{"compound": "model SiOCH: methylated a-SiO2, 2.8 Si-CH3 nm⁻², 1.4 OH nm⁻²", "system": "(dimethylamino)dimethyl(3,3,3-trifluoropropyl)silane adsorbed, 1.45 nm² periodic slab model", "method": "transition-state theory on r²SCAN+rVV10", "remark": "not checked against measurements; one patch of a glass that a learned potential made; the slab may have a lower form", "Arrhenius activation energy of molecular desorption (250 °C) [eV]": 0.84, "log10 of the prefactor of molecular desorption in s⁻¹ (250 °C)": 18.8, "log10 of the rate constant of molecular desorption in s⁻¹ (150 °C)": 8.9, "log10 of the rate constant of molecular desorption in s⁻¹ (250 °C)": 10.8, "log10 of the rate constant of molecular desorption in s⁻¹ (350 °C)": 12.1, "log10 of the rate constant of molecular desorption in s⁻¹ (450 °C)": 13.0}